Calculations on a Co atom occupying a Cu lattice site (Co(Cu)) in platinum copper telluride PtCuTe4 (#10) (1 out of 8) with r²SCAN yield a lattice constant a of 5.316 angstrom, a b lattice parameter of 3.995 angstrom, a c-axis lattice parameter of 7.044 angstrom, an average distance from the dopant site to its 6 nearest neighbors of 2.573 angstrom and a per-atom volume change ΔV/V_0 of -1.110 %.

Calculations on a neutral Mn vacancy (site 2 of 2) in LiMnPO5 (P-1) (32-atom cell) with mBEEF (remark: doubtful) yield a maximum atom-resolved spin moment of 2.605 μB.

Calculations on Sb substituting for Te (4-fold site) in Ti4SnTe8 (R-3m) (1 in 16) with rVV10 yield a calculated occupied-unoccupied gap of 0.000 eV.

Calculations on a (010) slab of rhodium platinum germanide RhPtGe2 (#31) (film 11.1 angstroms in thickness) with HSE yield an electronic DOS in a window of about ±0.2 eV centered on the Fermi energy of 0.438 states/eV per atom.

With HSE, we obtain for the (001) surface of Y2C (Fd-3m) (12.8 Å film) (remark: doubtful: it includes the strain energy of another functional's geometry) a surface energy of 0.89 J m⁻².

Calculations on N substituting for Se (next to 3 Pt) in SnPt2S2Se4 (C2/m) (1 in 12) with r2SCAN+rVV10 yield a calculated widest DOS gap near the Fermi level E_F of 0.534 eV and a calculated occupied-unoccupied gap of 0.000 eV.

Calculations on a (0001) slab of Co-Al compound Co3Al4 (#166) (film 6.4 angstroms in thickness) with HSE (remark: doubtful) yield a work function of 4.27 eV.

Calculations on a Zn atom occupying a Ti lattice site (Zn(Ti)) in Cu3Au-type TiPt3 (1 out of 8) with r²SCAN yield a lattice constant a of 3.916 angstrom, an average distance from the dopant site to its 12 nearest neighbors of 2.793 angstrom and a per-atom volume change ΔV/V_0 of -0.350 %.

With AM05, we obtain for the Pd-Ag compound Pd4Ag5 (#139) (remark: doubtful) an electronic DOS in a window of about ±0.4 eV centered on the Fermi energy of 0.612 states/eV per atom.

Calculations on a (010) slab of titanium germanide Ti3Ge (#63) (film 9.1 angstroms in thickness) with r²SCAN yield a work function of 4.50 eV.

With r2SCAN+D3(BJ), we obtain for a 2D slab of zirconium titanium tin telluride Zr2TiSnTe8 (#10) (layer number N = 1) a ΔE_f of -0.63 eV per atom.

Calculations on HfNbS2Te2 (#10) with rVV10 yield a volume per atom of 25.3 Å³ per atom.

With r²SCAN, we obtain for Ag4SbAs3Se4 (#6) a ΔE_f of -0.10 eV per atom.

With r²SCAN, we obtain for a (010) slab of Zr-Ti-Nb compound ZrTi2Nb6 (#12) (film 6.9 angstroms in thickness) a work function of 4.56 eV.

With DFT-LDA, we obtain for the (001) GaAl2PAs2 surface (#71) (film 5.7 angstroms in thickness) an electronic DOS in a window of about ±0.2 eV centered on the Fermi energy of 0.543 states/eV per atom.

With GGA-PBEsol, we obtain for an Al atom occupying a Ga lattice site (Al(Ga)) in zirconium gallium nitride Zr3GaN2 (#194) (1 out of 6) a substitutional energy of 0.30 eV.

Calculations on a Sb atom occupying a Nb lattice site (Sb(Nb)) in Ca5NbN4F2 (#38) (1 out of 4) with PET-OMat-S (machine-learned potential) yield a substitutional energy of 3.73 eV.

With r²SCAN, we obtain for a (100) slab of In-Sn-Bi compound InSnBi (#107) (film 5.4 angstroms in thickness) (remark: doubtful) a work function of 3.87 eV.

Calculations on the (110) surface of CaY2Cu (P4/mmm) (12.4 Å film) with OFR2 yield an electronic DOS in a window of about ±0.2 eV centered on the Fermi energy of 0.996 states/eV per atom.

Calculations on a (110) surface slab of Au-Al compound Au2Al (≈8-Å-thick layer) with HSEsol yield a calculated bandgap energy of 0.00 eV.

With r2SCAN+rVV10, we obtain for the (100) surface of Sc2CoSi2 (P4/mbm) (9.1 Å film) a work function of 3.54 eV.

Calculations on neutral interstitial Ir (Ir(i)) in yttrium scandium iridium telluride Y3Sc3IrTe2 (#157) (periodic cell with 27 atoms) with r²SCAN yield a maximum atomic displacement in the host lattice of 1.309 angstrom.

Calculations on a (10-10) slab of Ca-Pt compound CaPt2 (#194) (film 9.3 angstroms in thickness) with SOGGA yield a work function of 3.26 eV.

With GGA-PBEsol, we obtain for a (010) slab of Ca-Pt-Al compound CaPtAl (#57) (film 15.1 angstroms in thickness) a work function of 3.43 eV.